{"formula": "OH adsorbed on bare wurtzite-phase ZnO(10-10)", "case": "adsorbed without dissociation, 0.75/nm²", "xc": "r²SCAN+rVV10", "remark": "a self-trapped state could be lower; the gap nearly closes, so it's sensitive to the cell and method", "adsorption energy contribution from nonlocal vdW correlation [eV]": -0.09, "zero-point energy change upon adsorption (ΔZPE) [eV]": 0.14, "highest harmonic ν̃ of the adsorbate [cm⁻¹]": 3831}